Calculated properties

1. additional H atom in a-W4N, average over simulation cells, lowest-energy site half occupied, in equilibrium with H2 treated as an ideal gas: PBEsol on rescaled r2SCAN geometries (remark: not checked against measurements; a learned potential made the glass) common logarithm of the gas pressure p (bar) at 25 °C -5.4, common logarithm of the gas pressure p (bar) at 100 °C -3.0, common logarithm of the gas pressure p (bar) at 400 °C 1.5
2. additional Cl atom in a-W2C, average over simulation cells, lowest-energy site half occupied, in equilibrium with Cl2 treated as an ideal gas: PBEsol on rescaled r2SCAN geometries (remark: not checked against measurements; a most stable site has a host atom moved to another place, and a lower one may have been missed; a site's energy may be too low, if the glass itself settled; a learned potential made the glass) common logarithm of the gas pressure p (bar) at 25 °C 60.7, common logarithm of the gas pressure p (bar) at 100 °C 50.5, common logarithm of the gas pressure p (bar) at 400 °C 32.2
3. additional He atom in a-Ti42Si8N50, mean over cells, most stable site half filled in equilibrium with ideal He gas: RPBE on rescaled r2SCAN geometries (remark: not checked against measurements; a cell of the glass isn't fully settled; a most stable site has a host atom moved to another place, and a lower one may have been missed; a learned potential made the glass) common logarithm of the gas pressure p (bar) at 25 °C 15.6, common logarithm of the gas pressure p (bar) at 100 °C 13.6, common logarithm of the gas pressure p (bar) at 400 °C 9.9
4. an extra H atom in amorphous W64B20N16, mean over cells, most stable site half filled in equilibrium with ideal H2 gas: r2SCAN (remark: not checked against measurements; a learned potential made the glass) common logarithm of the gas pressure p (bar) at 25 °C 5.9, common logarithm of the gas pressure p (bar) at 100 °C 6.0, common logarithm of the gas pressure p (bar) at 400 °C 6.5
5. additional O atom in a-Cu50Zr50, over-cell mean, most stable site occupation 0.5 in equilibrium with triplet O2 treated as an ideal gas: RPBE on rescaled r2SCAN geometries (remark: not checked against measurements; a site's energy may be too low, if the glass itself settled; a most stable site has a host atom moved to another place, and a lower one may have been missed; a learned potential made the glass) common logarithm of the gas pressure p (bar) at 25 °C -158.1, common logarithm of the gas pressure p (bar) at 100 °C -124.5, common logarithm of the gas pressure p (bar) at 400 °C -65.1